Computed values

When the (11-20) face of TaNbC (P3m1, no. 156) (7.8 Å thick film) is calculated with DFT-PBEsol, the surface formation energy is 3.5 J/m2.
We ran DFT-PBEsol on the (001) surface of rock-salt TiN (Fm-3m) (12.6 Å film) and found that its density of states within about 0.2 eV of the Fermi energy is 0.347 states/eV per atom.